Calculated properties

At the r2SCAN+rVV10 level, the thallium yttrium sulfide TlYS2 [R-3m, rhombohedral] shows a crystallographic density Dx of 5.76 g cm⁻³, an energy above the convex hull of competing phases of -38 meV atom⁻¹ and an E_coh of 4.95 eV per atom.
At the r2SCAN+rVV10 level, the potassium sodium aluminum arsenide K2NaAlAs2 [Ibam, orthorhombic] shows a net magnetization of 0.0 Bohr magnetons per atom.
At the DFT-r2SCAN level, the (10-1) surface of lithium nickel oxide LiNiO2 [C2/m, monoclinic] shows an ionisation energy of 5.2 eV.
At the PET-MAD corrected by r2SCAN level, NiB [Cmcm] (temperature: 1400) shows a spread in axial thermal expansivity (largest minus smallest) from 300 to 1400 K, by molecular dynamics with an interatomic potential corrected by density functional theory of 8.5 ppm/K.
According to r2SCAN+DMFT on the frontier bands at 600 K, paramagnetic, perovskite HoVO3 (remark: 4f levels left out; 4f moments left out) has a frontier-band DMFT gap in the paramagnetic phase of 1.71 eV and a long-lived μ_loc (DMFT, frontier bands) of 2 Bohr magnetons.
According to derived from VASP (r2SCAN) and from the RPA on formation and cohesion (on r2SCAN's orbitals), Mg2Cu [Fddd] has a discrepancy in energy of formation between the random-phase approximation and the exchange-correlation functional of 0.00 eV per atom.
According to DFT-r2SCAN, a (10-10)-oriented hexagonal Mn5Si3 surface [P6_3/mcm, hexagonal] has a vacuum work function of 4.7 eV.
At the DFT-r2SCAN level, Ca2Au3Ga6 [P-62m] shows a mean atomic volume of 20 Å3/atom.